Computed values

Calculations on Nb<sub>2</sub>HfSi<sub>2</sub>C<sub>5</sub> (space group No. 8) with r2SCAN+rVV10+SOC yield an electronic DOS in a window of about ±0.4 eV centered on the Fermi energy of 0.315 states/eV per atom.

With r2SCAN, we obtain for the (100) surface of IrPdGe (space group P4/nmm) (3.8 Å film) an average distance from each atom to its closest neighbor of 2.489 angstrom, a slab thickness between the outermost nuclei of 2.057 angstrom and a smallest interatomic separation of 2.484 angstrom.

With PBEsol, we obtain for a (110)-oriented surface of MnV<sub>3</sub> (space group No. 225) (6.1 Å slab) a work function Φ of 4.84 eV.

With HSE06, we obtain for Nb-site In in a sheet of NbOBr<sub>2</sub> (substituted fraction x = 1/8) a unit cell dimension a of 3.870 angstrom, a unit-cell edge length b of 7.174 angstrom, a distance between the outermost atomic planes of 4.197 angstrom, an average distance from the dopant site to its 2 nearest neighbors of 2.086 angstrom and a ΔA<sub>atom</sub>/A<sub>atom</sub> of 1.613 %.

With LDA, we obtain for a two-dimensional (2D) nanosheet of CrSeBr (space group No. 156) (3 monolayers) a cleavage energy of 0.18 J m-2.

With LDA, we obtain for a neutral native Nb interstitial in NbLi<sub>7</sub>O<sub>6</sub> (space group No. 146) (28-atom host supercell) a net magnetic moment of the simulation cell (spin only) of 0.997 μ_B and a largest local spin magnetic moment μ<sub>spin</sub> of 0.569 μ_B.

Calculations on a (110)-oriented surface of La<sub>4</sub>Mg<sub>3</sub>Ge (space group No. 123) (13.9 Å slab) with HSE06 yield a calculated E<sub>gap</sub> of 0.00 eV.

With r2SCAN+SOC, we obtain for Si-site Sn (site 3 of 3) in 5H-AlCaSi (space group No. 187) (substituted fraction x = 1/20) an electronic DOS in a window of about ±0.4 eV centered on the Fermi energy of 0.313 states/eV per atom.

Calculations on a (11-20)-oriented surface of Cd<sub>2</sub>Dy (space group No. 191) (4.9 Å slab) with BEEF-vdW yield a spin polarisation near the Fermi level of -55.44 % and a largest local spin magnetic moment μ<sub>spin</sub> of 4.446 μ_B.

Calculations on a (11-20)-oriented surface of PtSrBa (space group No. 156) (8.8 Å slab) with HSE03 yield a calculated E<sub>gap</sub> of 0.00 eV.

With HSE06, we obtain for Ge2Sb4STe7 (space group Cm) a calculated E<sub>gap</sub> (HOMO-LUMO) of 0.122 eV.

With AM05, we obtain for Sb-site Te in Ca<sub>2</sub>RaSb<sub>2</sub> (space group No. 164) (substituted fraction x = 1/12) (remark: doubtful) a net magnetic moment of the simulation cell (spin only) of 0.932 μ_B.

Calculations on the neutral Te vacancy (site 3 of 4) in ZnCd<sub>5</sub>S<sub>2</sub>Te<sub>4</sub> (space group No. 156) (48-atom cell, chemical potentials of the pure elements) with r2SCAN+D3(BJ)-ATM+SOC (remark: doubtful: it includes the strain energy of another functional's geometry) yield a formation enthalpy of 2.80 eV.

Calculations on Ta2Pd9Te (space group P4/mmm) with r2SCAN yield a unit cell dimension a of 3.955 angstrom and a c-axis length of 12.23 angstrom.

Calculations on hexagonal Ga<sub>2</sub>S<sub>3</sub> (space group No. 169) with HSE06 (remark: doubtful: it includes the strain energy of another functional's geometry) yield an enthalpy of formation of -0.79 eV atom⁻¹. Experiment gives Ga2S3 (Cc) a formation enthalpy of -516.3 kJ/mol (298 K).

Calculations on Bi substituting for Se (site 2 of 3) in Hf2Se3Te (space group Pm) (1 in 12) with mBEEF (remark: doubtful: it includes the strain energy of another functional's geometry) yield a substitution energy E<sub>sub</sub> of 2.81 eV.

With HSE06, we obtain for CdTlBr<sub>3</sub> (space group No. 62) an enthalpy of formation of -1.04 eV atom⁻¹.

Calculations on La-site Hf in Al<sub>3</sub>Ag<sub>2</sub>La (space group No. 191) (substituted fraction x = 1/9) with PBEsol (remark: doubtful) yield a substitution energy E<sub>sub</sub> of 2.24 eV.

With LDA, we obtain for a two-dimensional (2D) nanosheet of ordered In<sub>0.5</sub>Ga<sub>0.5</sub>Se<sub>0.5</sub>Te<sub>0.5</sub> (space group No. 156) (layer number N = 1) (remark: doubtful) an E<sub>vac</sub> − E<sub>CBM</sub> of 5.13 eV.

Calculations on neutral antisite In on the Al sublattice in AlIn<sub>2</sub>BSb<sub>4</sub> (space group No. 1) (32-atom cell, chemical potentials of the pure elements) with SevenNet-l3i5 (machine-learned potential) yield a formation enthalpy of 0.10 eV.

With PBEsol, we obtain for Sc<sub>2</sub>GeN (space group No. 166) an electronic DOS in a window of about ±0.4 eV centered on the Fermi energy of 0.291 states/eV per atom.

Calculations on the (110) surface of Hf5Ru4In (space group P4/mmm) (9.0 Å film) with HSE06 yield an electronic DOS in a window of about ±0.2 eV centered on the Fermi energy of 0.466 states/eV per atom.

With r2SCAN, we obtain for Bi-site Ni in trirutile-type Bi<sub>2</sub>MgO<sub>6</sub> (substituted fraction x = 1/8) a unit cell dimension a of 4.797 angstrom, a c-axis length of 9.638 angstrom, an average distance from the dopant site to its 6 nearest neighbors of 1.902 angstrom and a ΔV<sub>atom</sub>/V<sub>atom</sub> of -3.116 %.

Calculations on TaLaSrBaO<sub>6</sub> (space group No. 8) with MACE-MPA-0+D3(BJ) (machine-learned potential) (remark: doubtful: the cell and its end members may not have kept one structure) yield an E<sub>mix</sub> (ref. Ba<sub>2</sub>LaTaO<sub>6</sub> and Sr<sub>2</sub>LaTaO<sub>6</sub>, both C2/m) of 6.386 meV per atom.